Calculated properties

Calculations on an O atom (bonded to 3 Hf at 1.99 to 2.05 Å; 2.8 Å from the defect's centre; 1.5 Å into the amorphous HfO2 from the SiO2/HfO2 interface nearest the channel's upper face) at an O vacancy (charge 0; 0.9 Å into the amorphous HfO2 from the SiO2/HfO2 interface nearest the channel's upper face) in a stack of HfO2/SiO2 on a (110)-oriented silicon substrate with HSE06 (remark: one small model of the interface) yield a ground-state intrinsic atomic orbital (IAO) charge on the oxygen atom of -0.70 e.

Calculations on an O atom (bonded to 2 Al at 1.77 to 1.78 Å and 1 Hf at 2.04 Å; 3.7 Å from the defect's centre; 1.0 Å into the amorphous Al2O3 from the interface) at interstitial H (charge +1; 0.7 Å into the amorphous HfO2 from the interface) in a stack of amorphous HfO2 on amorphous Al2O3 with HSE06 (remark: one small model of the interface; includes a wider rearrangement of the stack) yield a ground-state intrinsic atomic orbital (IAO) charge on the oxygen atom of -0.83 e.

With HSE06, we obtain for an O atom (bonded to 2 Ga at 1.87 to 1.89 Å and 1 Ti at 2.12 Å; bonded to the added Ti; 4.1 Å into the amorphous InGa3Zn2O8 from the interface) at Ti on Ga's site with added H (charge +2; 2.7 Å into the amorphous InGa3Zn2O8 from the interface) in a stack of amorphous HfO2 on amorphous InGa3Zn2O8 (remark: one small model of the interface; includes a wider rearrangement of the stack) a ground-state intrinsic atomic orbital (IAO) charge on the oxygen atom of -0.81 e.

Calculations on an O atom (bonded to 3 Hf at 2.04 to 2.16 Å; 3.1 Å from the defect's centre; 6.1 Å into the amorphous HfO2 from the other interface) at an O vacancy (charge 0; 6.4 Å into the amorphous HfO2 from the interface) in a stack of a-HfO2/ML-WSe2 with HSE06 on HSE06+D3(BJ) geometries (remark: one small model of the interface) yield a ground-state intrinsic atomic orbital (IAO) charge on the oxygen atom of -0.75 e.

With HSE06, we obtain for an O atom (bonded to 1 H at 0.96 Å, 1 Si at 1.68 Å and 1 In at 2.39 Å; bonded to the added H; 2.0 Å into the amorphous SiO2 from the interface) at interstitial H (charge +1; 2.8 Å into the amorphous SiO2 from the interface) in a stack of amorphous SiO2 on amorphous InGaZnO4 (model 2) (remark: one small model of the interface) a ground-state intrinsic atomic orbital (IAO) charge on the oxygen atom of -0.79 e.

Calculations on an O atom (bonded to 1 O at 1.46 Å and 3 Hf at 2.09 to 2.29 Å; 1.5 Å from the defect's centre; 2.4 Å into the amorphous HfO2 from the interface) at an O dangling bond (backed by three Hf) (charge +1; 1.5 Å into the amorphous HfO2 from the interface) in a stack of amorphous HfO2 on monolayer WS2 with HSE06 on HSE06+D3(BJ) geometries (remark: one small model of the interface; the defect has rebonded away from its first site) yield a ground-state intrinsic atomic orbital (IAO) charge on the oxygen atom of -0.42 e.

With HSE06, we obtain for an O atom (bonded to 2 Hf at 2.05 to 2.21 Å and 2 Zr at 2.14 to 2.83 Å; 4.9 Å from the defect's centre; 2.8 Å into the amorphous Hf0.5Zr0.5O2 from the interface) at an O vacancy (charge +2; 5.6 Å into the amorphous Hf0.5Zr0.5O2 from the interface) in a stack of amorphous SiO2 capped with amorphous Hf0.5Zr0.5O2 (remark: one small model of the interface; includes a wider rearrangement of the stack) a ground-state intrinsic atomic orbital (IAO) charge on the oxygen atom of -0.82 e.

Calculations on an O atom (bonded to 1 In at 2.02 Å and 2 Hf at 2.05 to 2.17 Å; 2.3 Å from the defect's centre; 0.3 Å into the amorphous In3GaZn2O8 from the interface) at an O vacancy (charge +2; 0.7 Å into the amorphous In3GaZn2O8 from the interface) in a stack of amorphous In3GaZn2O8 capped with amorphous HfO2 with HSE06 (remark: one small model of the interface) yield a ground-state intrinsic atomic orbital (IAO) charge on the oxygen atom of -0.80 e.

With HSE06, we obtain for an O atom (bonded to 3 Al at 1.76 to 1.87 Å; 3.2 Å from the defect's centre; 5.0 Å into the amorphous Al2O3 from the interface) at an O vacancy (charge 0; 2.8 Å into the amorphous Al2O3 from the interface) in a stack of Al2O3 on the As-terminated (001) face of In0.5Ga0.5As (remark: one small model of the interface; the alloy is an ordered stand-in) a ground-state intrinsic atomic orbital (IAO) charge on the oxygen atom of -0.92 e.

Calculations on an O atom (bonded to 4 Al at 1.85 to 2.11 Å; 4.6 Å from the defect's centre; 5.1 Å into the amorphous Al2O3 from the interface) at an O vacancy (charge 0; 1.9 Å into the amorphous Al2O3 from the interface) in a stack of amorphous Al2O3 on cubic bixbyite In2O3(001) with HSE06 (remark: one small model of the interface) yield a ground-state intrinsic atomic orbital (IAO) charge on the oxygen atom of -0.86 e.

Calculations on an O atom (bonded to 2 Ge at 1.75 Å with an angle of 123°; 3.7 Å from the defect's centre; 1.8 Å into the amorphous GeO2 from the interface) at a Ge dangling bond (backed by three Ge) (charge 0; spin moment 1 μB; at the interface) in a stack of (001)Ge/GeO2 structure (model no. 2) with HSE06 (remark: one small model of the interface) yield a ground-state intrinsic atomic orbital (IAO) charge on the oxygen atom of -0.82 e.

With HSE06, we obtain for an O atom (bonded to 1 O at 1.44 Å and 2 Hf at 2.23 to 2.25 Å; 2.8 Å from the defect's centre; 1.2 Å into the amorphous HfO2 from the interface) at In on Hf's site (charge +1; 0.6 Å into the amorphous HfO2 from the interface) in a stack of amorphous InGaZn4O7 capped with amorphous HfO2 (remark: one small model of the interface; includes a wider rearrangement of the stack) a ground-state intrinsic atomic orbital (IAO) charge on the oxygen atom of -0.44 e.

Calculations on an O atom (bonded to 3 Al at 1.71 to 1.86 Å; 5.0 Å from the defect's centre; 5.1 Å into the amorphous Al2O3 from the interface at the Ga face (0001) of Al0.25Ga0.75N) at an O vacancy (charge 0; 3.6 Å into the amorphous Al2O3 from the interface at the Ga face (0001) of Al0.25Ga0.75N) in a stack of Al2O3-on-Al0.25Ga0.75N heterostructure with (0001) substrate orientation with HSE06 (remark: one small model of the interface; the glass has partly ordered) yield a ground-state intrinsic atomic orbital (IAO) charge on the oxygen atom of -0.93 e.

Calculations on an O atom (bonded to 1 Al at 1.76 Å, 1 Zn at 2.00 Å and 1 In at 2.11 Å; 2.4 Å from the defect's centre; 1.8 Å into the amorphous InGa3Zn2O8 from the interface) at N on O's site with added H (charge +4; spin moment 2 μB; 0.4 Å into the amorphous InGa3Zn2O8 from the interface) in a stack of amorphous Al2O3 on amorphous InGa3Zn2O8 with HSE06 (remark: one small model of the interface; includes a wider rearrangement of the stack; an unsure alignment) yield a ground-state intrinsic atomic orbital (IAO) charge on the oxygen atom of -0.99 e.

With HSE06 on HSE06+D3(BJ) geometries, we obtain for an O atom (bonded to 2 Hf at 2.15 to 2.16 Å with an angle of 132°; 3.1 Å from the defect's centre; 2.1 Å into the amorphous HfO2 from the interface) at an O dangling bond (backed by three Hf) (charge 0; spin moment 1 μB; 2.0 Å into the amorphous HfO2 from the interface) in a stack of a-HfO2/ML-MoS2 (remark: one small model of the interface; the carrier is trapped on other atoms nearby) a ground-state intrinsic atomic orbital (IAO) charge on the oxygen atom of -0.47 e.

With HSE06, we obtain for an O atom (bonded to 1 Al at 1.90 Å and 2 Ge at 1.90 to 1.91 Å; 4.2 Å from the defect's centre; 0.6 Å into the amorphous Al2O3 from the interface) at a Ge dangling bond (backed by three Ge) with N in place of the Ge (charge 0; 1.2 Å into the Ge from the interface) in a stack of Al2O3 on Ge(001) (remark: one small model of the interface) a ground-state intrinsic atomic orbital (IAO) charge on the oxygen atom of -0.77 e.

Calculations on an O atom (bonded to 2 Si at 1.60 to 1.70 Å with an angle of 155°; 3.1 Å from the defect's centre; 1.0 Å into the amorphous SiO2 from the interface at the Si face (0001) of 4H-SiC) at an O vacancy with added F (charge -1; 0.8 Å into the amorphous SiO2 from the interface at the Si face (0001) of 4H-SiC) in a stack of SiO2 on the basal planes of 4H-SiC with HSE06 (remark: one small model of the interface; the passivant doesn't stay bonded at the defect) yield a ground-state intrinsic atomic orbital (IAO) charge on the oxygen atom of -0.92 e.

Calculations on an O atom (bonded to 2 Si at 1.63 to 1.66 Å with an angle of 137°; 3.3 Å from the defect's centre; 0.8 Å into the amorphous SiO2 from the interface) at interstitial H (charge 0; spin moment 1 μB; 2.0 Å into the amorphous SiO2 from the interface) in a stack of SiO2/Si(111) with HSE06 (remark: one small model of the interface; a bond of the stack has broken) yield a ground-state intrinsic atomic orbital (IAO) charge on the oxygen atom of -0.90 e.

Calculations on an O atom (bonded to 1 Si at 1.60 Å and 1 Hf at 1.97 Å with an angle of 136°; 2.5 Å from the defect's centre; 0.8 Å into the amorphous SiO2 from the interface) at interstitial H (charge -1; 1.5 Å into the amorphous SiO2 from the interface) in a stack of m-phase HfO2(001) on an amorphous SiO2 layer with HSE06 (remark: one small model of the interface; atoms move off their sites) yield a ground-state intrinsic atomic orbital (IAO) charge on the oxygen atom of -0.84 e.

With HSE06, we obtain for an O atom (bonded to 1 B at 1.33 Å and 1 Si at 1.66 Å with an angle of 145°; bonded to the added B; 0.3 Å into the Si from the interface) at a Si dangling bond (backed by two Si and one O) with B in place of the Si (charge 0; 1.1 Å into the Si from the interface) in a stack of HfO2/Si(001) (remark: one small model of the interface) a ground-state intrinsic atomic orbital (IAO) charge on the oxygen atom of -0.62 e.

With HSE06, we obtain for an added O atom (bonded to 2 Si at 1.66 to 1.98 Å and 1 Al at 1.91 Å; 0.4 Å into the amorphous SiO2 from the interface) at interstitial O (charge -2; 0.4 Å into the amorphous SiO2 from the interface) in a stack of amorphous SiO2 capped with amorphous Al2O3 (remark: one small model of the interface; includes a wider rearrangement of the stack; atoms move off their sites; a lower structure may be missing) a ground-state intrinsic atomic orbital (IAO) charge on the oxygen atom of -0.89 e.

With HSE06, we obtain for an O atom (bonded to 1 Si at 1.56 Å and 1 Hf at 2.01 Å with an angle of 126°; 0.1 Å into the amorphous HfO2 from the SiO2/HfO2 interface nearest the channel's upper face) in a stack of HfO2/SiO2 on Si0.5Ge0.5(001) strained to Si (remark: one small model of the interface; the alloy is an ordered stand-in) a ground-state intrinsic atomic orbital (IAO) charge on the oxygen atom of -0.86 e.